crystal	space group	case	theory	remark	result	experiment
Rh$_{2}$Ti$_{2}$La	I4/mmm	-	DFT-r2SCAN	-	calculated E$_{g}$ 0.0 eV	-
AgLuSb$_{2}$(001) slab	P4/nmm	-	DFT-r2SCAN	-	vacuum work function 4.8 eV	-
CuGeAsTe	R3m	-	DFT-r2SCAN	-	cell volume per atom 25 Å³/atom	-
FeSi	Pm-3m	V$_{Fe}^{0}$	DFT-r2SCAN	-	vacancy-induced Δμ$_{tot}$ 0.00 μ_B	-
RuCuO$_{4}$(100) slab	Cmmm	sites: 1	RPA, on RPBE's structures	-	RPA adsorption energy of H -2.01 eV	-
Zr$_{8}$MnPb$_{7}$O$_{24}$	Pm	-	DFT-PBEsol	-	calculated E$_{g}$ 2.2 eV	-
Zn$_{2}$TeSe	R3m	Sc$_{Zn}$	a hydrogen-like model (on r2SCAN's band mass)	a hydrogen-like estimate	depth of the defect donor level from the conduction band edge (HSE06 hybrid functional) 0.02 eV; depth of the deepest CTL from the closest band edge (HSE06 hybrid functional) 0.02 eV	-
Al$_{18}$Co$_{8}$FeMn$_{9}$	C2/m	-	DFT-r2SCAN	-	ΔE$_{f}$ -0.4 eV per atom	-
NiEuN	P4$_{2}$/mmc	-	DFT-r2SCAN	-	magnetization M 2.0 Bohr magnetons per atom	-
Au$_{3}$Rb$_{3}$Sb$_{2}$	R-3m	-	r2SCAN+rVV10	-	K$_{0}$ 22 GPa	-
Ti3AuN	Pm-3m	(100) surface	DFT-PBEsol	-	surface energy per unit area 2.2 J/m²	-
SnGa$_{2}$ZnAs$_{4}$	I-42m	-	r2SCAN+rVV10	-	shear modulus μ 41 GPa; Young modulus 103 GPa	-
ZnYCsTe$_{3}$	Cmcm	-	DFT-HSE06	-	calculated E$_{g}$ 2.2 eV	-
ZnCa$_{4}$O$_{5}$	R-3m	-	HSEsol	-	calculated E$_{g}$ 5.0 eV	-
V$_{2}$O$_{5}$H$_{2}$	C2/m	-	r2SCAN+U+rVV10	-	ΔE$_{f}$ -2.0 eV per atom	-
1T-NiTe$_{2}$	-	-	r2SCAN+rVV10	-	theoretical density 7.65 g/cc; cohesive energy per atom 3.52 eV per atom; DOS at E$_{F}$ 0.515 per eV per atom	density 7.74 g/cm³ (melonite, calculated from cell)
Pb3Fe10SnO20	C2/m	-	r2SCAN+U	-	maximum atomic magnetic moment μ$_{max}$ 3.96 μ_B; magnetic polarization J 0.00 T; magnetic energy difference ΔE = E$_{other}$ − E$_{FM}$ (lowest-energy other order) -254 meV per magnetic atom	-
AlCdAgTe$_{3}$	P-4	-	G0W0 from r2SCAN (with r2SCAN's spin-orbit coupling added)	-	calculated direct bandgap E$_{g}$,dir (G0W0 with SOC) 1.76 eV; calculated difference between the direct and fundamental band gaps (G0W0+SOC) 0.00 eV	-
Ta$_{3}$Y$_{2}$Ge$_{4}$(010) slab	Pnma	-	the study of adsorption in HSE06+D4 (starting from r2SCAN's structures)	-	H* adsorption energy ΔE$_{ads}$ (hybrid DFT, HSE06+D4) -1.04 eV; adsorption energy E$_{ads}$ of OH calculated using HSE06 with the D4 dispersion correction -1.941 eV; HSE06+D4 adsorption energy difference ΔE_H* − ΔE_OH* 0.91 eV	-
W$_{2}$TiO$_{8}$	P-3m1	scheme: MBD-FI, parts: layers	HSE06+MBD-FI	-	HSE06+MBD-FI exfoliation energy 32.8 meV/Å²	-
LiAlSe2	Pna21	(010) surface	DFT-r2SCAN	-	ionization potential 6.4 eV	-
Zn$_{2}$Pt$_{2}$Ca$_{3}$P$_{4}$	P-3m1	-	DFT-r2SCAN	-	ΔE$_{f}$ -1.1 eV per atom	-
TlNbOI4	C2	-	r2SCAN+rVV10	-	shear modulus μ 13 GPa; Young modulus 31 GPa	-
NbZr$_{7}$C$_{8}$	Fm-3m	-	DFT-r2SCAN	-	magnetization M 0.0 Bohr magnetons per atom	-